First-principles data

Ag₃ClF₂ in I4/mmm | PBEsol (remark: doubtful: the cell and its end members may not have kept one structure) | E_mix (ref. AgF and AgCl, both Fm-3m): -2.736 meV/atom